With HSE06, we obtain for Ti4Mn2Rh4Au2AlGa3 (Fmm2) a calculated energy gap of 0.00 eV.
With PBEsol, we obtain for HfMoO₄(100) (Cmmm) (d_slab = 10.0 Å) a surface formation energy of 1.23 J/m².
With mTASK, we obtain for Fe incorporated on the Pt sublattice in 1T-platinum(IV) sulfide (P3̄m1) (dopant: Fe, 5.56%) (remark: doubtful: the moment doesn't fit the electron count, so bands are partly filled on this k-mesh) a total spin moment ms of the cell of 1.488 Bohr magnetons and a largest atomic spin magnetic moment of 2.115 Bohr magnetons.
With HSE06, we obtain for Li₅ReN₄(010) (Pmmn) (d_slab = 13.4 Å) a calculated energy gap of 3.37 eV.
Calculations on F substituting for O in CaRh3O4 (Pm-3n) (1 in 16) with PBEsol yield a DOS within ~0.4 eV of EF of 0.804 states/eV per atom.
Calculations on a (100) slab of SrPd₂InSn (ca. 9 Å thick, in the ordered crystal's own setting, outermost Sn sites occupied by Ge) with HSEsol yield a calculated energy gap of 0.00 eV.
Calculations on a sheet of MgMn2O8 (P-3m1) (3 layers) with r2SCAN+D3(BJ) yield a cleaving energy of 0.34 J/m².
With PBEsol+SOC, we obtain for MnWFeB₂ (Cmmm) a net spin moment of 0.42 Bohr magnetons per atom.
Calculations on a neutral Sn self-interstitial in KNaSn₂Cl₆ (R3) (30 atoms per supercell, pure elements as reference) with HSE06 (remark: doubtful: it includes the strain energy of another functional's geometry) yield a defect formation energy of 1.74 eV.
Calculations on a neutral Pt-site vacancy in Ti₂RhPtCu₂Al₂ (P4̄m2) (calculated in a cell of 32 atoms) with r2SCAN yield an average outward displacement of the defect's nearest neighbors of -0.074 angstrom and a largest atomic shift in the host crystal of 0.099 angstrom.
Calculations on Ti₂VC₃ (I4/mmm) with PET-OMat-S (machine-learned potential) yield a stiffness matrix element C44 of 166.8 GPa and a Poisson's ratio (Voigt–Reuss–Hill average) of 0.215.
With r2SCAN, we obtain for Sr4PoS3 (Pm-3m) a polycrystalline longitudinal sound velocity of 4.356 km s⁻¹, an aggregate shear-wave velocity VS of 2.588 km s⁻¹ and an elastic Debye temperature θD of 271.5 K.
Calculations on Ir incorporated on the Ca sublattice in K2NiF4-type C2S (1 in every 10 substituted) with PBEsol yield a total spin moment ms of the cell of 1 Bohr magnetons and a largest atomic spin magnetic moment of 0.572 Bohr magnetons.
With MS-PBEl, we obtain for TiTa₂VC₃ (R3m) a DOS within ~0.4 eV of EF of 0.528 states/eV per atom.
Calculations on LaOAt (P4/nmm) with PET-MAD-S 1.6+D3(BJ) (machine-learned potential) (remark: without LO-TO splitting) yield a top zone-centre optical mode of 421 1/cm.
With LDA, we obtain for ordered Sr₃In₀.₅Al₀.₅(100) (I4/mmm) (d_slab = 8.6 Å) a DOS within ~0.2 eV of EF of 0.934 states/eV per atom.
With MACE-MPA-0 (machine-learned potential), we obtain for Al9Ni4Pt2 (R3) a bulk modulus K of 146 GPa.
Calculations on CaCuTeF (P4/nmm) with r2SCAN yield a lattice constant a of 4.070 angstrom, a lattice parameter c of 9.120 angstrom, a mass per unit volume of 5.500 g/cm^3, a mean nearest-neighbour (NN) spacing of 2.517 angstrom and a mean bond length at the Cu site for 8-fold coordination of 2.762 angstrom.
With r2SCAN, we obtain for a neutral Ga-site vacancy (site 1 of 2) in ordered In₀.₇₅Ga₀.₂₅As (R3m) (48 atoms per supercell, pure elements as reference) a defect formation energy of 3.66 eV.
Calculations on BaAg₂HfSe₄(010) (I222) (d_slab = 11.4 Å) with PBEsol yield a surface formation energy of 0.19 J/m².
Calculations on Ta incorporated on the Ca sublattice (12-fold site) in Ca₃Zn₂Ga₉ (C2/m) (1 in every 6 substituted) with SG4 yield a DOS within ~0.4 eV of EF of 0.328 states/eV per atom.
Calculations on a neutral Cs vacancy in Cs2InCl5 (I4mm) (32-atom cell, from the pure elements) with WC (remark: doubtful: it includes the strain energy of another functional's geometry) yield a defect formation energy of 6.00 eV.
With HSE06, we obtain for Zr₂PdAl₃ (P6₃/mmc) a DOS within ~0.4 eV of EF of 0.675 states/eV per atom.
When SiO2 (amorphous) is measured, the electron affinity is 0.9 eV (300 K, approximate). Calculations on alpha-quartz silicon dioxide(0001) (d_slab = 9.1 Å) with LDA yield an E_vac − E_CBM of 4.49 eV.
With mBEEF, we obtain for Zr₅Sb₃P (P6₃/mcm) a DOS within ~0.4 eV of EF of 0.547 states/eV per atom.
With HSE12s, we obtain for BaVAs₂O₈ (C2/m) a calculated energy gap of 3.67 eV.
Calculations on Pb incorporated on the Al sublattice (site 4 of 4) in Mo₃Al₈ (C2/m) (1 in every 24 substituted) with SOGGA11 yield a DOS within ~0.4 eV of EF of 0.202 states/eV per atom.
With LDA, we obtain for a 2D form of GeBiTe₃ (P3̄1m) (layer count 4) an E_vac − E_CBM of 4.75 eV.
Calculations on Ga substituting for In in Ti2InN (R-3m) (1 in 7) with LDA (remark: doubtful: it includes the strain energy of another functional's geometry) yield a ΔE_sub of -0.31 eV.
With SCAN+rVV10, we obtain for Mg₄La₂PtAg(110) (Amm2) (d_slab = 3.9 Å) a work function φ of 2.96 eV.
Calculations on LaOH(112̄0) (R3̄m) (d_slab = 4.0 Å) with TASK yield an IP of 4.59 eV.
With r2SCAN, we obtain for MnNi₃Ga₂(101̄0) (P3̄m1) (d_slab = 3.5 Å) a surface formation energy of 1.86 J/m².